Calculated properties

According to DFT (r2SCAN), HfPdZn (space group P4/mmm) has a Hf 5d orbital occupancy per atom of 3.3, an EF-referenced center of mass of the occupied Hf 5d partial DOS of -2.78 eV, a Pd 4d orbital occupancy per atom of 9.3, an EF-referenced center of mass of the occupied Pd 4d partial DOS of -4.13 eV, a Zn 3d orbital occupancy per atom of 9.9 and an EF-referenced center of mass of the occupied Zn 3d partial DOS of -7.91 eV.